Calculated properties

[transition-state theory on RPBE with PBEsol's prefactor] single Rh adatom at a B-type step on Rh(111) with Ni in every other edge site (remark: the same calculation in r2SCAN+rVV10 missed its lab check on barriers; the program warned about an electronic state; functionals disagree on its spin; the slab's magnetism may be an artefact; the added element's arrangement is assumed; the prefactor is assumed, and may be tenfold off): rate per path of descending the step by exchange (25 °C) = 2.1e+09 s⁻¹, rate per path of descending the step by exchange (100 °C) = 8.6e+09 s⁻¹, rate per path of descending the step by exchange (250 °C) = 4.3e+10 s⁻¹, rate per path of descending the step by exchange (400 °C) = 1e+11 s⁻¹
[transition-state theory on r2SCAN+rVV10 with PBEsol's prefactor] Ru monomer at an A step (square microfacet) on Ru(0001), with Sb at every third edge site (remark: this method missed its lab check on barriers; the adatom is metastable, as it's lower once it enters or rearranges the surface; functionals disagree on its spin; the slab's magnetism may be an artefact; the added element's arrangement is assumed; the prefactor is assumed, and may be tenfold off): rate per path of descending the step by exchange (25 °C) = 1.1e+06 s⁻¹, rate per path of descending the step by exchange (100 °C) = 2.2e+07 s⁻¹, rate per path of descending the step by exchange (250 °C) = 6.6e+08 s⁻¹, rate per path of descending the step by exchange (400 °C) = 4.4e+09 s⁻¹